First-principles data

Compound  Space group  Case  Theory  Remark  Result
gas-phase addition MoO2Br2 + SiH3N(CH3)2 → MoO(N(CH3)2)(SiH3O)Br2  -  -  PW6B95-D3(BJ)//ωB97X-D3(BJ)  not checked against measurements  H(products) − H(reactants) at 298 K -87.1 kJ/mol
Ir(C2H4)2(acac) adsorbed on Ir(100)  -  acac: acetylacetonate  optB88-vdW//rev-vdW-DF2  the same calculation in rev-vdW-DF2 missed its lab check on binding energies  Gibbs free energy change on adsorption (harmonic) at 200 °C and 10 Pa -1.95 eV; Gibbs free energy change on adsorption (harmonic) at 300 °C and 10 Pa -1.62 eV; Gibbs free energy change on adsorption (harmonic) at 400 °C and 10 Pa -1.29 eV
wurtzite indium nitride  P6_3mc  As_N center, 1 × 10²⁰ neutral defects per cubic centimeter  HSE06 (partly with r2SCAN force constants) + T-matrix and Boltzmann transport  the same calculation in r2SCAN missed its lab check  average mass-only phonon-defect scattering rate at 0.5 THz 0.0051 ns⁻¹; average mass-only phonon-defect scattering rate at 1 THz 0.084 ns⁻¹; average mass-only phonon-defect scattering rate at 1.5 THz 0.47 ns⁻¹; average mass-only phonon-defect scattering rate at 2 THz 1.8 ns⁻¹; average mass-only phonon-defect scattering rate at 3 THz 9.6 ns⁻¹; average mass-only phonon-defect scattering rate at 4 THz 5.4 ns⁻¹
TiN(111) slab capped by a complete O plane in place of the next N plane, with one O–H bond per three capping O atoms  -  N atom (in C12H35HfN4; bonded to 2 C and Hf) of reacted Hf(NEtMe)4 (turned into C12H35HfN4 (with H3 from the slab, on O)), surface coverage 0.62 nm⁻²  r2SCAN on r2SCAN+rVV10 geometries  an idealized termination; other products may be lower  Bader atomic charge q(N) in the electronic ground state -1.26 e
gas-phase abstraction MoHCp(CO)3 + Cl → MoCp(CO)3 + HCl  -  -  PBE0-D3(BJ)//ωB97X-D3(BJ)  the same calculation in ωB97M-V missed its lab check on activation energies  doublet TS enthalpy relative to isolated reactants (T = 298 K) -96.6 kJ/mol
a Ga vacancy with added H near the interface of Al2O3 on As-terminated In0.5Ga0.5As(001)  -  5.4 Å into the In0.5Ga0.5As from interface 1, the upper As-terminated (001) face of In0.5Ga0.5As against Al2O3  r2SCAN  one site in one model; the defect moves or rebonds away from this site; includes a wider rearrangement of the stack; not checked against measurements  energy released on binding a free H atom, with the defect in charge state +2 both before and after 2.44 eV; energy released on binding a free H atom, with the defect in charge state +1 both before and after 2.01 eV; energy released on binding a free H atom, with the defect in charge state 0 both before and after 2.62 eV
the gas-phase ligand exchange SiH(OCH3)3 + AlH3 → SiH2(OCH3)2 + AlH2(CH3O)  -  -  ωB97M-V//ωB97X-D3(BJ)  -  κ_Eckart (highest TS, 100 °C) 1; κ_Eckart (highest TS, 200 °C) 1; κ_Eckart (highest TS, 300 °C) 1; κ_Eckart (highest TS, 400 °C) 1
zinc-blende GaAs  F-43m  Si on Ga's site next to a vacancy of As, charge +1, spin 1/2, about Cs symmetry, nucleus: Ga with 4 As at 2.44 to 2.49 Å, 4.04 Å from the atom with the most spin, mean of 2 alike  r2SCAN on HSE06 geometries  this charge is never the stable one; the isotropic part lacks core polarization; in a test radical the isotropic part was over 25% off the all-electron value  A_iso(⁶⁹Ga) 75.7 MHz; b(⁶⁹Ga) (axial hf term, A∥ = a + 2b) 8.67 MHz
amorphous In-Ga-Zn-O (In:Ga:Zn = 2:1:1)  -  O atom (bonded to 2 Ga and 1 Zn; 3.07 Å from the defect) at an O vacancy with one H 2.1 Å away (charge -1; as H on metal; the missing O was bonded to 2 In and 1 Ga; the metals nearest to the vacant site are Ga at 1.5 Å, In at 1.7 Å, In at 2.3 Å, Ga at 3.8 Å and In at 3.9 Å)  r2SCAN  not checked against measurements; a learned potential made the glass; metals trap two of the electrons, and in HSE06 such forms are almost never as stable as charge +1; without the cell's charged background, about 0.2 eV higher per unit of positive charge; with the core hole its sign may differ  initial-state oxygen 1s core-electron binding energy minus its mean value in the film without defects 0.17 eV; O 1s binding energy shift without final-state effects, relative to the same atom in the absence of the defect -0.18 eV
gas-phase ligand exchange Mo((CH3)3CN)2(N(CH3)2)2 + SiH2Cl2 → Mo((CH3)3CN)2(N(CH3)2)Cl + SiH2ClN(CH3)2  -  -  transition-state theory with Eckart tunneling on r2SCAN-D4//ωB97X-D3(BJ)  not checked against measurements; overstated, as the saddle lies below the reactants  common logarithm of the high-pressure limiting rate coefficient in cm³ molecule⁻¹ s⁻¹ at 100 °C -19.2; common logarithm of the high-pressure limiting rate coefficient in cm³ molecule⁻¹ s⁻¹ at 200 °C -18.9; common logarithm of the high-pressure limiting rate coefficient in cm³ molecule⁻¹ s⁻¹ at 300 °C -18.6; common logarithm of the high-pressure limiting rate coefficient in cm³ molecule⁻¹ s⁻¹ at 400 °C -18.4
bare monoclinic HfO2(-111)  -  surface Hf atom (bonded to 6 O, and to N of the adsorbate; 1.0 Å below the adsorbate-free surface's top heavy atom; one of 2 alike) beside intact adsorbed SiH(NMe2)3, coverage 0.76 per nm²  HSE06 ΔSCF on r2SCAN+rVV10 geometries  its lab check passed, but had no case like this; less sure for a transition metal in a compound  EB(Hf 4f7/2) − EB(substrate Hf 4f7/2) 0.06 eV
amorphous SiO2 surface with 4.1 OH groups per nm²  -  band of the torsion of CH3 bonded to C (mixed with the Hf-N stretch of N bonded to two C and Hf; one mode per cell) at the reacting site before the step (O)2Hf(NEtMe)2* + H2O → (O)2Hf(NEtMe)(OH)* + HNEtMe (earlier: Hf(NEtMe)4 binds at O-H and loses NEtMe as HNEtMe, then the grafted group loses NEtMe as HNEtMe to another O-H), A_cell = 1.5 nm²  PBEsol  not checked against measurements; one small patch, and a learned potential made the glass; less sure, as it couples to atoms that were held; rough, from few k-points  in-plane IR intensity per cell (x + y) 46 km/mol
Fe(CO)3 + I⁺ + 2e⁻ channel in the electron ionization of gas-phase FeI(CO)3  -  -  CCSD(T)//ωB97X-D3(BJ)  not checked against measurements; some of this molecule's thresholds have a large triples correction; includes a large, rough spin-orbit shift; a ground state's spin is unsure; spin-contaminated  Eth (thermochemical, 0 K) 12.80 eV
gaseous AlHEt2  -  name: diethylhydridoaluminium  binary-encounter-Bethe (BEB) theory on G0W0 levels//ωB97X-D3(BJ)  this method missed its lab check  maximum total ionisation cross section by electron impact 16.2 Å²
amorphous In-Ga-Zn oxide (In:Ga:Zn = 10:1:1)  -  Zn atom (bonded to 4 O at 1.95 to 2.12 Å), defect-free, quenched sample 5  r2SCAN  such values missed their lab check; a learned potential made the glass  C_Q (e²qQ/h) of ⁶⁷Zn -23.9 MHz; EFG tensor asymmetry 0.43
zircon (ZrSiO4)  -  P_Si-V_O pair, most stable geometry for each charge state  HSE06  the supercell may bias an open shell's anisotropy; not checked against measurements  rate of change of formation energy with (001) in-plane biaxial tensile strain at charge 0 19 meV/%; minimum ∂E_form/∂ε over orientations, uniaxial tension along [100] with lateral relaxation, charge state 0 4 meV/%; rate of change of the formation energy with uniaxial-stress tensile strain along [100], q = 0, highest value over orientations 14 meV/%
reaction RhCp(CO)2* → Rh(CO)2* + (Cp)* on Rh(111) precovered with 7.6 CO per nm²  -  lateral cell area: 1.57 nm²  harmonic transition-state theory on rev-vdW-DF2  this method missed its lab check on clean surfaces' barriers; DFT didn't follow the whole path; may be too fast, as any rise to the separated fragments isn't counted  log10 of the forward rate constant in s⁻¹ at 200 °C -2.7; log10 of the forward rate constant in s⁻¹ at 300 °C -0.1; log10 of the forward rate constant in s⁻¹ at 400 °C 1.8; log10 of the unblocked reaction probability per gas-surface encounter at 300 °C (no blocking by the layer) 0.0
(0001) surface of β-Si3N4 terminated by Cl (6.0 nm⁻²) and NH (6.0 nm⁻²)  -  etch step (*N)2(*NH)SiCl + HF(g) → (*N)(*NH)SiClF + *NH (HF breaking the Si-N back bond (to *N)), 1.50 nm² slab model  r2SCAN+rVV10  charges from the smooth valence density  net charge of the gas-derived atoms from Bader analysis of the adsorbed product state -0.39 e
*CH3C(C)NH2 → *CH3C(C)NH + *H over Pt(111)  -  -  optB88-vdW//rev-vdW-DF2  not checked against measurements  energy change of the surface reaction, each species adsorbed on its own 0.62 eV
amorphous In-Ga-O with In:Ga = 1:5  -  O atom (bonded to 3 Ga; 2.85 Å from the defect) at an O vacancy (charge 0; the missing O was bonded to 3 Ga; nearest metals Ga at 1.4 Å, Ga at 1.7 Å, Ga at 2.1 Å, Ga at 3.1 Å and Ga at 3.6 Å)  r2SCAN  not checked against measurements; a learned potential made the glass; with the core hole its sign may differ  initial-state oxygen 1s core-electron binding energy minus its mean value in the film without defects 0.07 eV; O 1s binding energy shift without final-state effects, relative to the same atom in the absence of the defect 0.00 eV
single Ir adatom on monolayer h-BN under 3% of biaxial tension  -  -  PBEsol  the same calculation in r2SCAN+rVV10 missed its lab check on metal adatoms; functionals disagree on its spin  adsorption energy relative to the free atom (negative = bound) -1.884 eV
gaseous SiCpF2  -  name: (cyclopentadienyl)difluorosilicon  binary-encounter-Bethe (BEB) theory on G0W0 levels//ωB97X-D3(BJ)  not checked against measurements  total electron ionization cross section at 10 eV 0.239 Å²; total electron ionization cross section at 12 eV 0.893 Å²; total electron ionization cross section at 15 eV 2.24 Å²; total electron ionization cross section at 20 eV 5.41 Å²; total electron ionization cross section at 30 eV 10.6 Å²; total electron ionization cross section at 50 eV 15.2 Å²
c-silicon  -  Zn_Si-C_i pair, spin-polarized, total moment 1 μB at charge state -1 and 0 μB at charge state -2, not the lowest-energy structure but a metastable one at charge state -1  DD-r2SCAN  the same atoms are lower as another defect; such values missed their lab check  ΔE_rel at q = -1, initial geometry q = -2 0.10 eV; dimensionless Huang–Rhys coupling constant S for the defect relaxing in charge state -1 from its charge -2 geometry 3.1; effective phonon energy at charge -1, -1/-2 configuration coordinate 31 meV; ΔE_rel at q = -2, initial geometry q = -1 0.10 eV; dimensionless Huang–Rhys coupling constant S for the defect relaxing in charge state -2 from its charge -1 geometry 3.1; effective phonon energy at charge -2, -1/-2 configuration coordinate 32 meV
titanium dioxide  P4_2/mnm  rutile-type, [010] shear of (001) planes, otherwise stress-free  r2SCAN  on a k-mesh that may miss the band edges; past the first instability in r2SCAN  computed Eg at 3.5% strain in shear 2.20 eV; computed Eg at 7% strain in shear 2.17 eV; computed Eg at 10.5% strain in shear 2.14 eV; computed Eg at 14% strain in shear 2.15 eV; computed Eg at 17.5% strain in shear 2.09 eV; computed Eg at 21% strain in shear 1.89 eV
bare Cu(110) surface  -  C atom (in C2H5Zn; bonded to 3 H and C) of the adsorbed product of the step ZnEt2 → ZnEt* + Et*, surface coverage 0.93 nm⁻²  r2SCAN+rVV10  the product may have lower forms  shortest C–H bond 1.09 Å; longest C–H bond length 1.10 Å; bonded C–C distance 1.53 Å; z coordinate relative to the highest non-hydrogen atom of the slab without adsorbate 3.6 Å
(2×1) Si0.5Ge0.5(100) with one hydrogen atom chemisorbed on each atom of the surface dimers  -  etch step (*Ge)2(*SiH)Ge• + CH3F(g) → (*Ge)2(*SiH)GeF + CH3(g) (the dangling bond taking F from CH3F), 1.22 nm² slab model  r2SCAN+rVV10  not checked against measurements; one random arrangement of the alloy  ΔE_ads prior to reaction (< 0 when bound) -0.24 eV; E(separated products) − E(separated reactants) -0.08 eV; ΔE (separated reactants → adsorbed products) -0.21 eV; desorption energy of the gas-phase product 0.13 eV
1L-WSe2  -  one impact of a neutral 25 eV Xe atom, incident along the normal, aimed at a point 0.1 Å from the highest W atom, on a line that passes 1.84 Å from Se at the top and 1.87 Å from Se at the top, slab at 0 K, at the moment of the greatest force on the projectile  RPBE on r2SCAN geometries  not checked against measurements; one trajectory, not a mean  potential energy relative to the slab at rest and the projectile at infinity 15.06 eV
tantalum hemicarbide  P-3m1  Sn_C center  optB86b-vdW on r2SCAN geometries  not checked against measurements  Sn impurity formation energy, referenced to bulk Sn and diamond 9.13 eV
diffusion of Re along the (10-12)[1-210] symmetric tilt GB in hcp Ru  -  -  RPBE  the same calculation in r2SCAN missed its lab check  ΔE_seg (reference: most stable solute site in bulk Ru, negative = segregation favored) -0.05 eV
Al3InP4  P-43m  Ir_Al center, atomically ordered alloy  r2SCAN  -  Q_Bader(Ir), q = +2 -0.13 e; Q_Bader(Ir), q = +1 -0.12 e
tungsten trioxide  P2_1/c  Li_i center  HSE06  a lower state may be missing; a less sure level; the host's gap is unsure; this method missed its lab check  (0/1+) defect level below the bottom of the conduction band 0.14 eV
N-decorated O vacancy near the interface of amorphous HfO2 on amorphous InGa3Zn2O8  -  0.2 Å into the a-HfO2 from interface 1  HISS  one site in one model; shallow levels aren't counted; includes a wider rearrangement of the stack; a more oxidized form may be more stable  equilibrium charge state for EF = E_VBM of a-InGa3Zn2O8 5 e